Calculated properties

formula & symmetry & case & functional & result \\
\hline
Ni2FeTaO6 & R3 & - & r2SCAN+U & vibrational Helmholtz energy A$_{vib}$ at 50 K 66 meV per atom; vibrational Helmholtz energy A$_{vib}$ at 100 K 65 meV per atom; vibrational Helmholtz energy A$_{vib}$ at 200 K 57 meV per atom; vibrational Helmholtz energy A$_{vib}$ at 298 K 42 meV per atom; vibrational Helmholtz energy A$_{vib}$ at 600 K -41 meV per atom; vibrational Helmholtz energy A$_{vib}$ at 1000 K -206 meV per atom \\
BaB$_{2}$Se$_{4}$ & Cc, monoclinic & temp. 600 K & r2SCAN+rVV10 & κ$_{L}$ along a in a single 100 nm grain 0.41 W/m-K; grain-interior phonon thermal conductivity parallel to b at 100 nm grain size 0.36 W/m-K; phonon thermal conductivity in the c direction inside one 100 nm grain 0.77 W/m-K \\
Al$_{4}$SnO$_{7}$ & Pmn2$_{1}$, orthorhombic & - & DFT-r2SCAN & Raman shift of the strongest line 151 1/cm; area percentage of the strongest Raman peak 24; differential Raman cross section per unit volume of the strongest line 52 ×10⁻⁹ per cm per sr; spectrally integrated Raman efficiency (all bands) 210 ×10⁻⁹ per cm per sr; average high-frequency dielectric constant ε$_{∞}$ 3.04 \\
LiBeN & P2$_{1}$/c, monoclinic & holes & r2SCAN with spin–orbit coupling & Seebeck coefficient at 600 K and a carrier concentration of 1e+18 cm⁻³ 736 μV K⁻¹; Seebeck coefficient at 600 K and a carrier concentration of 1e+19 cm⁻³ 537 μV K⁻¹; Seebeck coefficient at 600 K and a carrier concentration of 1e+20 cm⁻³ 340 μV K⁻¹; Seebeck coefficient at 600 K and a carrier concentration of 1e+21 cm⁻³ 152 μV K⁻¹ \\
AgBiMo$_{2}$O$_{8}$ & I$\bar{4}$m2, tetragonal & electrons & HSE06 with spin–orbit coupling & Seebeck coefficient at 900 K and a carrier concentration of 1e+18 cm⁻³ -751 μV K⁻¹; Seebeck coefficient at 900 K and a carrier concentration of 1e+19 cm⁻³ -553 μV K⁻¹; Seebeck coefficient at 900 K and a carrier concentration of 1e+20 cm⁻³ -355 μV K⁻¹; Seebeck coefficient at 900 K and a carrier concentration of 1e+21 cm⁻³ -162 μV K⁻¹ \\
Ca$_{5}$Si$_{3}$ & I4/mcm, tetragonal & electrons & HSE06 with spin–orbit coupling & Seebeck coefficient at 300 K and a carrier concentration of 1e+18 cm⁻³ 12 μV K⁻¹; Seebeck coefficient at 300 K and a carrier concentration of 1e+19 cm⁻³ 10 μV K⁻¹; Seebeck coefficient at 300 K and a carrier concentration of 1e+20 cm⁻³ -18 μV K⁻¹; Seebeck coefficient at 300 K and a carrier concentration of 1e+21 cm⁻³ -22 μV K⁻¹ \\
SnSiP3 & Pnma & - & HSE06 with spin–orbit coupling & conductivity-to-relaxation-time ratio (undoped, a direction, 300 K) 260 ×10¹⁸ per Ω m s; conductivity-to-relaxation-time ratio (undoped, a direction, 600 K) 260 ×10¹⁸ per Ω m s; conductivity-to-relaxation-time ratio (undoped, a direction, 900 K) 260 ×10¹⁸ per Ω m s; undoped electrical conductivity over relaxation time along the b axis at 300 K 220 ×10¹⁸ per Ω m s; undoped electrical conductivity over relaxation time along the b axis at 600 K 210 ×10¹⁸ per Ω m s; undoped electrical conductivity over relaxation time along the b axis at 900 K 210 ×10¹⁸ per Ω m s \\
BaPd$_{2}$S$_{4}$ & P2$_{1}$/m, monoclinic & temp. 300 K & DFT-r2SCAN & 50% thermal conductivity accumulation frequency 41 1/cm; 90% thermal conductivity accumulation frequency 131 1/cm \\